Simulation summary

## beta-gallium(III) oxide (space group C2/m, No. 12)
PBE+D3 results
stiffness matrix element C33: 316 GPa
stiffness matrix element C44: 48.3 GPa
stiffness matrix element C66: 90.1 GPa